Within DFT (PBEsol), K3Na3As2PH3 [R3] is found to have a mean atomic volume of 23.4 Å³/atom.
Within hybrid DFT (HSE06), the (100) surface of Si3C2Ge [Pmn21] (6.2 Å film) is found to have a calculated smallest valence-to-conduction band gap at the same k-point of 0.987 eV.
The (100) surface plane of Ra2TeF2 [#139] (film thickness 8.9 Å) was studied in DFT (PBEsol), where its calculated smallest valence-to-conduction band gap at the same k-point equals 0.416 eV.
Neutral Sr on the Ba site in BaSr2Mg [#12] (32 atoms/cell) was studied in HISS, where its density of states within about 0.4 eV of the Fermi energy equals 0.959 states/eV per atom.
A (0001) film of InSn3 (about 11 Å thick) was studied in DFT-LDA, where its electron work function equals 4.20 eV.
Within r2SCAN+D3(BJ)-ATM, P substituting for O (site 2 of 3) in KInGe2O6 [C2/c] (1 in 24) is found to have a substitutional energy of 5.57 eV.
Within DFT-LDA, the (10-10) surface plane of NaICl2 [#194] (film thickness 11.4 Å) is found to have an electron affinity (EA) of 4.89 eV.
Ga2Al2NP3 [#8] was studied in DFT (PBEsol), where its transverse sound velocity vt of the polycrystalline aggregate equals 3.977 km s⁻¹ and its θD^el equals 508.1 K.
A neutral vacant Nb site (next to 12 Fe and 4 Nb) in YNb3Fe8 [#156] (36-atom simulation cell, with respect to the elemental phases) was studied in DFT (PBEsol), where its ΔEf equals 2.78 eV.
Within PBEsol+D3, a thin (001)-oriented layer of CsAgCl2 (thickness ~11 Å, Na replacing the outermost Ag atoms) is found to have a valence band maximum below the vacuum level of 5.08 eV.
A neutral vacant In site (site 1 of 7) in In7N6As [#1] (28-atom simulation cell, with respect to the elemental phases) was studied in DFT (r2SCAN), where its ΔEf equals 1.90 eV.
CaFeCoC2 [I-4m2] was studied in HISS, where its bulk elastic modulus equals 151 GPa.
Within rev-vdW-DF2, WMoS2Se2 [#26] is found to have an electron effective mass m* of 0.62 m_0.
Within PET-OMat-S (machine-learned potential), Ni2AuAgSn4 [#12] (remark: without LO-TO splitting) is found to have a highest optical phonon frequency at Γ of 219 cm^-1.
Substitutional Ge on the N site (4-fold site) in N2H3I3 [#11] (site fraction 1/8) was studied in HSE06+D3(BJ), where its calculated width of the largest electronic gap close to EF equals 0.824 eV, its calculated gap between the highest occupied and lowest unoccupied levels equals 0.135 eV, its total spin moment per cell equals 1 μB and its largest local magnetic moment (spin contribution) equals 0.313 μB.
Within r2SCAN+SOC, a neutral Ag-on-Ir antisite in MgIrAgIn [F-43m] (32-atom cell, from the pure elements) (remark: doubtful) is found to have a ΔEf of 0.28 eV.
Substitutional O on the N site in AcZn2PN4 [#121] (site fraction 1/16) was studied in DFT (r2SCAN), where its cell length a equals 5.340 Å, its c-axis length equals 7.088 Å, its mean distance between the dopant and the closest atom equals 1.628 Å and its relative change in volume per atom equals 1.231 %.
Within DFT (r2SCAN), a neutral Sn interstitial in Sn3GeSi2 [#119] (30 atoms/cell) is found to have a displacement d_max of the most displaced host atom of 2.547 Å.
Within DFT (r2SCAN), Fe substituting for Mn in Y2ZnMnO6 [C2/m] (1 in 4) is found to have a total spin moment per cell of 13 μB and a largest local magnetic moment (spin contribution) of 3.293 μB.
Within DD-PBE0, ferroelectric orthorhombic hafnium oxide is found to have a calculated width of the largest electronic gap close to EF of 6.410 eV and a calculated gap between the highest occupied and lowest unoccupied levels of 6.410 eV. Experimentally, HfO2 (monoclinic, P21/c) has a band gap of 5.7 eV.
A neutral vacant Se site in Cd4SSeTe2 [#115] (32-atom simulation cell, with respect to the elemental phases) was studied in hybrid DFT (HSE06) (remark: doubtful: it includes the strain energy of another functional's geometry), where its ΔEf equals 2.87 eV.
An isolated sheet of scandium oxyiodide (ScOI) was studied in TASK, where its valence band maximum below the vacuum level equals 6.12 eV.
Within v2-sregTM, an isolated sheet of IrSnSe4 [#12] (4-layer) is found to have an electron work function of 5.87 eV.
tantalum pentoxide (Ta2O5) [#65] was studied in DFT (PBEsol), where its cell length a equals 3.845 Å, its lattice parameter b equals 13.02 Å and its c-axis length equals 3.865 Å.